Calculated properties

BaMg2Au2Sn2 (R-3m) by r2SCAN -> number of 5p electrons per tin atom in filled states 3.8, tin 5p band centre (filled states only, Fermi level at zero) -2.58 eV
SnFe$_2$CsCl$_8$ (#12) by r2SCAN+U+rVV10 -> number of 5p electrons per tin atom in filled states 1.2, number of 3p electrons per chlorine atom in filled states 5.6, chlorine 3p band centre (filled states only, Fermi level at zero) -3.13 eV
BaInMoF6 (P-3) by r2SCAN+U -> number of 5p electrons per barium atom in filled states 5.9, centre of gravity of the occupied Ba 5p states with respect to the top of the valence band -11.81 eV, number of 5s electrons per indium atom in filled states 1.8, centre of gravity of the occupied In 5s states with respect to the top of the valence band -1.63 eV, number of 5p electrons per indium atom in filled states 0.4, centre of gravity of the occupied In 5p states with respect to the top of the valence band -4.54 eV
IrPuKO$_6$ (#74) by r2SCAN+U -> number of 3p electrons per potassium atom in filled states 6.0, potassium 3p band centre (filled states only, Fermi level at zero) -13.40 eV, number of 6d electrons per plutonium atom in filled states 1.5, plutonium 6d band centre (filled states only, Fermi level at zero) -4.13 eV, number of 5f electrons per plutonium atom in filled states 4.7, plutonium 5f band centre (filled states only, Fermi level at zero) -2.42 eV
CoFe$_8$Zr$_3$ (#160) by r2SCAN -> number of 4d electrons per zirconium atom in filled states 3.2, zirconium 4d band centre (filled states only, Fermi level at zero) -2.44 eV, number of 3d electrons per iron atom in filled states 6.8, iron 3d band centre (filled states only, Fermi level at zero) -2.54 eV, number of 3d electrons per cobalt atom in filled states 7.7, cobalt 3d band centre (filled states only, Fermi level at zero) -2.63 eV
Re$_2$RbCs$_3$O$_8$ (#12) by r2SCAN -> number of 2p electrons per oxygen atom in filled states 4.9, centre of gravity of the occupied O 2p states with respect to the top of the valence band -5.05 eV
HgCu$_2$Cs$_3$F$_9$ (#5) by r2SCAN+U -> number of 2p electrons per fluorine atom in filled states 5.7, centre of gravity of the occupied F 2p states with respect to the top of the valence band -2.27 eV
Ga$_8$RhMg$_2$ (#123) by r2SCAN -> number of 4d electrons per rhodium atom in filled states 8.4, rhodium 4d band centre (filled states only, Fermi level at zero) -3.13 eV, number of 4s electrons per gallium atom in filled states 1.2, gallium 4s band centre (filled states only, Fermi level at zero) -6.14 eV, number of 4p electrons per gallium atom in filled states 2.2, gallium 4p band centre (filled states only, Fermi level at zero) -3.94 eV
Zn$_4$Ba$_3$Si$_2$ (#12) by r2SCAN -> number of 5p electrons per barium atom in filled states 6.0, barium 5p band centre (filled states only, Fermi level at zero) -13.80 eV, number of 3d electrons per zinc atom in filled states 10, zinc 3d band centre (filled states only, Fermi level at zero) -7.33 eV, number of 3p electrons per silicon atom in filled states 4.2, silicon 3p band centre (filled states only, Fermi level at zero) -1.85 eV
Li2NpPuN4 (I-4m2) by r2SCAN -> number of 6d electrons per neptunium atom in filled states 1.9, centre of gravity of the occupied Np 6d states with respect to the top of the valence band -3.77 eV, number of 5f electrons per neptunium atom in filled states 3.7, centre of gravity of the occupied Np 5f states with respect to the top of the valence band -1.79 eV, number of 6d electrons per plutonium atom in filled states 1.8, centre of gravity of the occupied Pu 6d states with respect to the top of the valence band -3.52 eV
Al$_3$PdRhNiHf$_3$ (#174) by r2SCAN -> number of 4d electrons per palladium atom in filled states 9.1, palladium 4d band centre (filled states only, Fermi level at zero) -4.13 eV, number of 3p electrons per aluminum atom in filled states 2.4, aluminum 3p band centre (filled states only, Fermi level at zero) -3.07 eV
Sc2FeRuRh4B2 (P4/mbm) by r2SCAN -> number of 3d electrons per scandium atom in filled states 1.7, scandium 3d band centre (filled states only, Fermi level at zero) -2.74 eV, number of 3d electrons per iron atom in filled states 6.4, iron 3d band centre (filled states only, Fermi level at zero) -3.89 eV, number of 4d electrons per ruthenium atom in filled states 7.3, ruthenium 4d band centre (filled states only, Fermi level at zero) -3.07 eV
Ce$_2$CmN$_3$ (#71) by r2SCAN -> number of 5d electrons per cerium atom in filled states 1.6, cerium 5d band centre (filled states only, Fermi level at zero) -2.83 eV, number of 4f electrons per cerium atom in filled states 1.0, cerium 4f band centre (filled states only, Fermi level at zero) -0.94 eV, Cm 6d orbital occupancy per atom 1.5, band center ε_6d − E$_F$ of occupied Cm states -2.72 eV
Zr2IrCu (P21/m) by r2SCAN -> number of 4d electrons per zirconium atom in filled states 3.1, zirconium 4d band centre (filled states only, Fermi level at zero) -2.42 eV, number of 5d electrons per iridium atom in filled states 8.0, iridium 5d band centre (filled states only, Fermi level at zero) -3.25 eV, number of 3d electrons per copper atom in filled states 9.6, copper 3d band centre (filled states only, Fermi level at zero) -3.52 eV
BiPdY (#186) by r2SCAN -> number of 4d electrons per yttrium atom in filled states 2.0, yttrium 4d band centre (filled states only, Fermi level at zero) -3.07 eV, number of 4d electrons per palladium atom in filled states 9.3, palladium 4d band centre (filled states only, Fermi level at zero) -3.76 eV, number of 6s electrons per bismuth atom in filled states 1.6, bismuth 6s band centre (filled states only, Fermi level at zero) -12.01 eV
CsSbSiS$_4$ (#11) by r2SCAN+rVV10 -> number of 5p electrons per cesium atom in filled states 6.0, centre of gravity of the occupied Cs 5p states with respect to the top of the valence band -7.70 eV, number of 5s electrons per antimony atom in filled states 1.9, centre of gravity of the occupied Sb 5s states with respect to the top of the valence band -7.84 eV, number of 5p electrons per antimony atom in filled states 2.3, number of 3p electrons per silicon atom in filled states 2.2